GGA-PBE gives Eu3(PO4)2 in R-3m a formation energy from the elements of -2.4 eV atom⁻¹.

r2SCAN+U gives Co2NiMg2O5 in No. 71 a formation energy from the elements of -2.0 eV atom⁻¹.

r²SCAN gives Mn2KH5 in No. 189 a formation energy from the elements of -0.1 eV atom⁻¹.

GGA-PBE gives Ir3LaB in No. 221 a formation energy from the elements of -0.5 eV atom⁻¹.

r2SCAN+rVV10 gives Be2TlLiS4 in No. 82 a formation energy from the elements of -1.0 eV atom⁻¹.

GGA-PBE predicts that zirconium dichloride in No. 160 has a formation energy from the elements of -1.7 eV atom⁻¹. In the lab, ZrCl2 (phase not stated) shows a formation enthalpy of -124 kcal/mol.

r²SCAN gives strontium superoxide in No. 140 a formation energy from the elements of -1.1 eV atom⁻¹.

HSEsol predicts that PdCs2Br2Cl3 in No. 139 has a formation energy from the elements of -1.4 eV atom⁻¹.

r2SCAN+rVV10 predicts that Li3YI6 in R-3 has a formation energy from the elements of -1.4 eV atom⁻¹.

GGA-PBE predicts that CrRb2S4 in No. 12 has a formation energy from the elements of -0.9 eV atom⁻¹.

r²SCAN gives Ba2Mn2GeSb3 in Imm2 a formation energy from the elements of -0.7 eV atom⁻¹.

r²SCAN predicts that Cu2Pb2OF6 in No. 1 has a formation energy from the elements of -1.9 eV atom⁻¹.

r²SCAN gives Ni2MgF6 in No. 136 a formation energy from the elements of -2.8 eV atom⁻¹.

r²SCAN predicts that InPd2Sc2 in No. 65 has a formation energy from the elements of -0.8 eV atom⁻¹.

r²SCAN gives Y2BiO3Br3 in C2/m a formation energy from the elements of -2.5 eV atom⁻¹.

r2SCAN+rVV10 predicts that ThSbTe in No. 129 has a formation energy from the elements of -1.2 eV atom⁻¹.

r2SCAN+rVV10 predicts that GdTlSe2 in No. 166 has a formation energy from the elements of -1.6 eV atom⁻¹.

LDA predicts that Zr2Mg8As3Se7 in No. 187 has a formation energy from the elements of -1.2 eV atom⁻¹.

GGA-PBE predicts that BeSO4 in Cc has a formation energy from the elements of -1.8 eV atom⁻¹. Experiment gives BeSO4 (I-4) a formation enthalpy of -286 kcal/mol (298 K).

r²SCAN predicts that scandium aluminate in No. 161 has a formation energy from the elements of -3.5 eV atom⁻¹.

r²SCAN gives PbIr in No. 191 a formation energy from the elements of 0.3 eV atom⁻¹.

r²SCAN predicts that CoCeP in No. 194 has a formation energy from the elements of -1.1 eV atom⁻¹.

r²SCAN gives LuPt2Ge2 in P4/nmm a formation energy from the elements of -0.8 eV atom⁻¹.

r²SCAN gives K4As2O7Br2 in No. 5 a formation energy from the elements of -1.6 eV atom⁻¹.

r2SCAN+rVV10 predicts that BiAuBa2 in No. 139 has a formation energy from the elements of -1.0 eV atom⁻¹.

r2SCAN+rVV10 predicts that Be2RbF5 in No. 146 has a formation energy from the elements of -3.4 eV atom⁻¹.

r2SCAN+U gives barium iron niobate in No. 65 a formation energy from the elements of -2.9 eV atom⁻¹.

GGA-PBE predicts that BeBa2P2 in No. 72 has a formation energy from the elements of -0.9 eV atom⁻¹.

GGA-PBE gives Co4FeMn3P4 in No. 6 a formation energy from the elements of -0.6 eV atom⁻¹.

r2SCAN+rVV10 predicts that PaF5 in I4/m has a formation energy from the elements of -4.0 eV atom⁻¹.

r²SCAN gives Cu4PtCe in No. 216 a formation energy from the elements of -0.3 eV atom⁻¹.

r²SCAN gives aluminum metaborate in No. 5 a formation energy from the elements of -2.7 eV atom⁻¹.